Calculated properties

DFT (PBE) gives Ti3O2N2H (P-3m1) a theoretical density of 4.57 g/cm³, a cohesive energy (E_coh) of 6.31 eV per atom and a D(EF) of 0.43 per eV per atom.